{"formula": "ordered Hf0.5Zr0.5O2", "sg": "Pc", "case": "complex of aluminum on the zirconium site and lanthanum on the zirconium site (Al_Zr–La_Zr), polar orthorhombic phase, Hf and Zr in alternate (001) planes, charge -1, spin 1/2, about C1 symmetry, nucleus: La with 8 O at 2.31 to 2.90 Å, part of the defect, 4.48 Å from the atom with the most spin", "xc": "DFT-HSE06", "remark": "this charge is never the stable one", "net spin within the atom's Voronoi cell [electrons]": 0.017, "l = 0 projected spin population in the atom's PAW sphere [electrons]": 0.002, "spin-up minus spin-down p occupation in the atom's PAW sphere [electrons]": 0.009, "d-orbital spin population in the atom's PAW sphere [electrons]": 0.003, "f component of the site's PAW-sphere spin magnetisation [electrons]": 0.003}
{"formula": "4H-SiC", "sg": "P63mc", "case": "complex of vanadium on the silicon site and a carbon vacancy defect, 4H polytype, charge +2, spin 1/2, on the hexagonal site of C and the quasi-cubic site of Si, about Cs symmetry, nucleus: Si with 4 C at 1.88 to 1.91 Å, 3.31 Å from the atom with the most spin", "xc": "r²SCAN on HSE06 geometries", "net spin within the atom's Voronoi cell [electrons]": 0.010}